Calculated properties

Compound & Case & Functional & Si(central)–Ge(leaving) Wiberg index & IAO net charge q(Si) of the central atom [e] & IAO-derived partial atomic charge on the Ge being displaced [e] \\
\hline
the second transition state in the aqueous oxidation of the Si-Ge bond of SiH2-Ge on an edge of a ten-atom cage cut from silicon and capped with H, as on a (100) face, with Si elsewhere (a cluster model of SiGe) by H2O2 & 3 further explicit waters, etchant at 1 mol/L, multistep oxidation; at this point: Ge-O forms, Si-Ge breaks, O-O breaks and 2 H transfers & ωB97M-V/SMD//B3LYP-D4 & 0.64 & 0.62 & -0.21 \\